Calculated properties

RhSi in Pnma, dissolved Ga, rich limits set by the pure elements or spontaneous vacancies, ignoring other compounds by optB86b-vdW on r2SCAN geometries (remark: the same calculation in r2SCAN missed its lab check) → equilibrium activation energy of diffusion by Si vacancies, from its most stable site (Rh-rich) 2.29 eV, equilibrium activation energy of diffusion by Si vacancies, from its most stable site (Si-rich) 3.86 eV
α-cristobalite SiO2(101) surface with 4.9 single silanol groups per nm², band of the O-H stretch of OH bonded to Y (one mode per cell) at the reacting site before the step Y-O-H* + HfCl4 → Y-O-HfCl3* + HCl (earlier: YCp3 binds at O-H and loses Cp as CpH, then H2O replaces the grafted group's Cp with OH, releasing CpH (twice)), cell covering 1.6 square nanometres by r2SCAN+rVV10 (remark: such values missed their lab check in r2SCAN+rVV10; one OH had gained or lost an atom beforehand, which the equation doesn't show; noisy force constants) → harmonic wavenumber 3922 cm-1, anharmonic wavenumber (Morse estimate) 3736 cm-1, harmonic wavenumber with D in place of H 2858 cm-1
WO2(NH2)Cl + NH3 → WO2(NH2)2 + HCl (gas-phase protonolysis) by transition-state theory with Eckart tunneling on ωB97M-V//ωB97X-D3(BJ) (remark: this method missed its lab check on rates) → log10 of the reaction probability per collision (100 °C, high-pressure limit) -12.4, log10 of the reaction probability per collision (200 °C, high-pressure limit) -10.7, log10 of the reaction probability per collision (300 °C, high-pressure limit) -9.6, log10 of the reaction probability per collision (400 °C, high-pressure limit) -8.8
cubic C in Fd-3m, No. 227, Zr_C at the ISF on the (111) plane, charge q = 0, vs. the same site in the bulk crystal by HSE06 on r2SCAN geometries (VASP) (remark: not checked against measurements; a lower structure may be missing) → site energy (0.3 Å from the fault's middle, in hexagonal stacking) -0.889 eV, site energy (1.8 Å from the fault's middle, in hexagonal stacking) 0.043 eV
RhCl(CO)2 + SiF4 → RhF(CO)2 + SiClF3 (gas-phase ligand exchange) by transition-state theory with Eckart tunneling on PBE0-D3(BJ)//ωB97X-D3(BJ) (remark: not checked against measurements; in ωB97M-V at 300 °C it's limited by the products' separation, so only an upper bound; overstated, as the saddle lies below the reactants) → log10 of the rate constant in cm³ molecule⁻¹ s⁻¹ (100 °C, high-pressure limit) -25.3, log10 of the rate constant in cm³ molecule⁻¹ s⁻¹ (200 °C, high-pressure limit) -21.8, log10 of the rate constant in cm³ molecule⁻¹ s⁻¹ (300 °C, high-pressure limit) -19.4, log10 of the rate constant in cm³ molecule⁻¹ s⁻¹ (400 °C, high-pressure limit) -17.8
cubic Mo in Im-3m, No. 229, interstitial H-H pair, 108-site supercell, H–H distance 1.87 Å, 2 shared host neighbors, each H coordinated by 4 Mo by RPBE on rescaled r2SCAN geometries (remark: not checked against measurements) → binding energy (positive if they attract) -0.103 eV
4H-SiC in P6_3mc, No. 186, complex formed by antisite carbon on the silicon sublattice and antisite silicon on the carbon sublattice, 4H polytype, charge +1, spin 1/2, on the hexagonal site of C and the quasi-cubic site of Si, about Cs symmetry, nucleus: C with 4 Si at 1.85 to 1.90 Å, 3.2 Å from the atom with the most spin, mean of 2 alike by r2SCAN on HSE06 geometries (remark: in a test radical the isotropic part was over 25% off the all-electron value) → isotropic ¹³C hyperfine coupling a 6.43 MHz, axial ¹³C hyperfine coupling b (A∥ = a + 2b) 3.21 MHz
hydroxylated m-HfO2(-111) surface with 2.3 nm⁻² terminal and 2.3 nm⁻² bridging OH, reaction O-Mg(C5H5)* + H2O → O-Mg(OH)* + CpH (co-reactant's ligand exchange; following O-H* + MgCp2 → O-Mg(C5H5)* + CpH; the grafted Mg is bonded to two O and one OH of the surface), calculated in a cell of 1.31 square nanometers by r2SCAN+rVV10 → length of the new Mg-O bond in the product 2.00 Å, length of the new H-O bond in the product 0.96 Å
gaseous BaH2, name: barium dihydride by binary-encounter-Bethe (BEB) theory on G0W0 levels//ωB97X-D3(BJ) (remark: this method missed its lab check; too low, as an outer core shell is left out) → peak total electron-impact ionization cross section 8.55 Å²
Pt at the hcp Ru Σ7 (21-30)[0001] symmetric tilt GB, solute on the most highly compressed Ru site, 0.61 nm² of boundary per solute atom by r2SCAN meta-GGA (remark: this method missed its lab check) → segregation energy from a substitutional site in bulk Ru (negative if bound) 0.11 eV
TaSi2 in P6222, free-standing 1.75 nm thick (0001) film, 8 atomic layers, 300 K, current along [10-10] by r2SCAN meta-GGA (remark: not checked against measurements) → ballistic conductance per width (Fermi level shifted by -0.2 eV) 8.67 G₀/nm, ballistic conductance per width (Fermi level shifted by -0.1 eV) 9.71 G₀/nm, ballistic conductance per width (Fermi level shifted by +0.1 eV) 9.67 G₀/nm, ballistic conductance per width (Fermi level shifted by +0.2 eV) 9.90 G₀/nm
the reaction Ir(CH2CHCH2)3* → Ir(CH2CHCH2)2(CH2CHCH)* + H* on Ir(211) precovered with 5.5 H per nm², 1.82 nm² cell by rev-vdW-DF2 (remark: the barrier may be too high, as the path starts above the reactants' lowest state) → C-H distance in the transition state (breaking bond) 1.54 Å, magnitude of the transition state's imaginary frequency (rigid slab) 806 cm-1, net Bader charge on the adsorbate in the transition state -0.21 e, zero-point correction to the forward barrier -0.11 eV
interstitial H in the near-interface region of the Al2O3/In-terminated InP(001) system, 4.4 Å into the amorphous Al2O3 from interface 1, the upper cation-terminated (001) face of InP against Al2O3, bonded to 1 O at charge +1, bonded to 2 Al at charge -1, Fermi level at the VBM of InP, against H2 molecules by HISS (remark: one site in one model; its depth differs with its charge; not checked against measurements) → formation energy (charge +1) -2.31 eV
zinc blende GaAs, complex formed by a selenium atom occupying an arsenic lattice site and a vacancy on the gallium sublattice, charge 0, spin 1, about Cs symmetry, nucleus: Ga with 4 As at 2.44 to 2.47 Å, 2.44 Å from the atom with the most spin, mean of 2 alike by DD-PBE0 on HSE06 geometries (remark: the ground state is unsure) → net spin on the atom (in its Voronoi cell) 0.014 electrons
wet-etch step in which aqueous F⁻ breaks the Ge-O bond of the GeO2 cluster model Ge(OH)3-OGe(OH)3, 4 extra explicit H2O, [etchant] = 1 M, associative pathway by PBE0-D3(BJ)/SMD//B3LYP-D4 (remark: this method missed its lab check) → Gibbs energy of the reactant complex relative to the separated reactants (25 °C) -15.1 kJ/mol, Gibbs energy of the first transition state relative to the separated reactants (Ge-F forms, 25 °C) 5.1 kJ/mol, Gibbs energy of the first intermediate relative to the separated reactants (adduct, 25 °C) -12.0 kJ/mol, Gibbs energy of the second transition state relative to the separated reactants (H transfer, 25 °C) 39.8 kJ/mol, Gibbs energy of the second intermediate relative to the separated reactants (adduct, 25 °C) 42.5 kJ/mol, Gibbs energy of the third transition state relative to the separated reactants (Ge-O breaks and H transfer, 25 °C) 40.5 kJ/mol
bixbyite In2O3 in Ia-3, Ni on In's site, S6-symmetric In site, charge -1, 2 unpaired electrons, no free-carrier scattering, 1e20 defects/cm³ by r2SCAN + T-matrix and Boltzmann transport (remark: this method missed its lab check on dopants that give free carriers; the defect's scattering is probably a little low; leaves out scattering by the defect's spin or reorientation) → lattice thermal conductivity at 200 K 21.9 W/(m K), lattice thermal conductivity at 400 K 9.39 W/(m K), lattice thermal conductivity at 600 K 6.23 W/(m K)
Pd adatom at a close-packed Rh(100) step by r2SCAN+rVV10 (remark: this method missed its lab check on barriers; the program warned about an electronic state; the slab's magnetism may be an artefact) → hopping barrier on the upper terrace 0.820 eV, hopping barrier along the step's foot 0.528 eV, barrier for descending the step by a hop, from its upper edge 1.143 eV, Ehrlich-Schwoebel barrier by a hop (descent saddle less terrace saddle) 0.372 eV, barrier for descending the step by exchange, from its upper edge 1.308 eV, Ehrlich-Schwoebel barrier by exchange (descent saddle less terrace saddle) 0.538 eV
S substituting for Mo at the coincidence interface of tetragonal MoSi2(110) with Ru(0001), one solute atom per 1.24 nm², matched at 7:19 surface cells, rotated by 4.2°, Ru strained by 1.6% and 1.3% by DFT (PBEsol) (remark: the same calculation in r2SCAN missed its lab check; an idealized interface, with no sites tried inside the Ru; the conductor would break within itself first) → Rice-Wang change in the work of separation per solute atom (negative if embrittling) (solute on the MoSi2 fracture surface) -3.02 eV
electron-induced dipolar dissociation of gaseous HfCl3(NSi2H6) into Cl⁻ and rearranged HfCl2(NSi2H6)⁺ by CCSD(T)//ωB97X-D3(BJ) (remark: not checked against measurements) → thermochemical threshold energy at 0 K 8.04 eV
pristine titanium (0001) substrate, O atom (in OH; bonded to H, and to 3 Ti of the surface) of reacted acetic acid (split into C2H3O (on Ti) and OH (on Ti)), at a coverage of 0.84/nm² by PBEsol ΔSCF on r2SCAN+rVV10 geometries (remark: not checked against measurements; other products may be lower) → core-level O 1s binding-energy shift (relative to O bonded to H and C in gaseous AcOH, after adding the adsorbate-free surface's work function) -2.81 eV
Ga replacing As near the interface between pseudomorphic In0.5Ga0.5As and the InP(001) substrate, 9.6 Å into In0.5Ga0.5As from interface no. 2, site having 2 Ga and 2 In atoms as bonding partners by r2SCAN meta-GGA (remark: one site in one model; shallow levels aren't counted) → stable charge across the gap of In0.5Ga0.5As 0.00 e
amorphous WO3 network, reaction W-O + NH3 → W-NH2 + H-O of one molecule with one W-O bond, for one 1.69 Å W–O bond taken as typical, the attacked W having 6 O neighbours and the leaving O having 1 W neighbours by PBE0-D3(BJ) on r2SCAN+rVV10 geometries (remark: a learned potential made the glass; its cells are open ones, with large voids; the attacked bond doesn't fully break) → computed gap of the cell at Γ (at the transition state) 3.12 eV, computed gap of the cell at Γ (in the product) 3.58 eV
BSG oxide with a 4:15 B-to-Si atomic ratio (simulation cell Si30B8O72), reaction Si-O + NH3 → Si-NH2 + H-O of one molecule with one Si-O bond, at a representative 1.61 Å Si–O bond, attacked Si coordinated by 4 O, leaving O by 2 Si, Si–O–Si angle 153°, before adsorption of the molecule by r2SCAN+rVV10 (remark: the glass is a bond-switching model) → Bader charge of the attacked Si 3.28 e, Bader charge of the leaving O -1.63 e
CoCl2(10-14), top Co atom (originally bonded to 5 Cl) carrying 2 OH (the surface has 2 Cl fewer), simulation cell with a 1.49 nm² cross-section parallel to the surface by r2SCAN+rVV10 (remark: a structure isn't fully relaxed) → Bader charge of the Co atom 1.28 e, total Bader charge of the ligands -1.30 e, outward displacement of the Co atom -0.30 Å, length of the Co atom's shortest bond to the surface 2.32 Å, number of the Co atom's remaining bonds to the surface 3
hydroxylated wurtzite ZnO(0001) (5.6 bridging OH per nm²) with adsorbed RuO4, non-dissociative adsorption, θ = 0.92 nm⁻² by r2SCAN+rVV10 in VASP (remark: not checked against measurements; the gap nearly closes, so it's sensitive to the cell and method; the slab has an unscreened polarization field; a bond of the surface opens) → adsorption energy (negative if bound) -1.21 eV
Ga vacancy near the GaN(0001)/HfO2 interface, in GaN, 4.2 Å from interface 2 (GaN (000-1), N face, against HfO2), 4 N neighbours by HSE06 hybrid DFT (remark: one site in one model; this method missed its lab check) → vertical level above valence band of GaN (charge -1 to -2) 2.26 eV, relaxation energy after the vertical transition (charge -1 to -2) 0.66 eV, vertical level above valence band of GaN (charge -2 to -1) 1.06 eV, relaxation energy after the vertical transition (charge -2 to -1) 0.54 eV, mass-weighted displacement ΔQ between the charge states (-1/-2) 1.9 amu^½ Å
beta-Si3N4, complex formed by a titanium atom occupying a silicon lattice site and hydrogen at an interstitial site, most stable configuration of each charge state by r2SCAN meta-GGA (remark: not checked against measurements) → relaxation volume (charge +1, Fermi level at the valence band top) 8.9 Å³, relaxation volume (charge +1, Fermi level at the conduction band bottom) 11.2 Å³, slope of the formation energy with tensile biaxial strain in the (001) plane (charge +1, Fermi level at the valence band top) -208 meV/%, slope of the formation energy with tensile strain under uniaxial stress along [100] (charge +1, Fermi level at the valence band top, minimum over orientations) -88 meV/%, slope of the formation energy with tensile strain under uniaxial stress along [100] (charge +1, Fermi level at the valence band top, maximum over orientations) -43 meV/%
GeCl3I + HI → GeCl2I2 + HCl (gas-phase protonolysis) by ωB97M-V//ωB97X-D3(BJ) → Eckart tunneling factor at the highest transition state (100 °C) 1.2, Eckart tunneling factor at the highest transition state (200 °C) 1.1, Eckart tunneling factor at the highest transition state (300 °C) 1.1, Eckart tunneling factor at the highest transition state (400 °C) 1.1
In0.5Ga0.5As(110) + 8.2 Cl/nm² (adsorbed on the bare surface), simulation cell with a 1.46 nm² cross-section parallel to the surface by r2SCAN+rVV10 (remark: a rebuilt layer, which a real surface needn't reach; from a provisional projection; the alloy is an ordered stand-in) → mean ICOHP of the intact back bonds to As before the modification (surface Ga bonded to 1 Cl of the added atoms) -5.43 eV, mean ICOHP of the intact back bonds to As after the modification (surface Ga bonded to 1 Cl of the added atoms) -4.58 eV
hexagonal VSi2 in P6_222, No. 180, boron at an interstitial site, B in its ground-state site, adjacent to 4 Si and 4 V, alpha-rhombohedral boron as the reference state by RPBE on rescaled r2SCAN geometries (remark: not checked against measurements) → solution energy (without zero-point energy) 1.31 eV
hydroxylated (111) surface of bixbyite-type Y2O3 with a bridging OH coverage of 3.1 nm⁻², Cl atom (bonded to 3 Y of the surface) of reacted HfCl4 (split into Cl3Hf (on O and Y) and Cl (on Y)), at a coverage of 0.52/nm² by HSE06 ΔSCF on r2SCAN+rVV10 geometries (remark: its lab check passed, but had no case like this; other products may be lower) → core-level Cl 2p3/2 binding energy (from the vacuum level of the adsorbate-free surface, calibrated to one measured line) 201.98 eV
the aqueous cleavage of the Ge-Si bond of GeH2(SiH3)-SiH3 (a cluster model of SiGe) by water, 1 further explicit water, in pure water, direct path with no adduct by ωB97M-V/C-PCM//B3LYP-D4 (remark: this method missed its lab check) → Gibbs energy of the reactant complex relative to the separated reactants (25 °C) 25.8 kJ/mol, Gibbs energy of the transition state relative to the separated reactants (Ge-O forms, Ge-Si breaks and H transfer, 25 °C) 210.1 kJ/mol, Gibbs energy of the product complex relative to the separated reactants (25 °C) 29.9 kJ/mol